| crystal | symmetry | system | theory | remark | ionization energy [eV] |
|---|---|---|---|---|---|
| hexagonal WSeTe | P6_3mc, #186 | atomically thin sheet, 3 ML | r²SCAN+rVV10 | doubtful | 3.45 |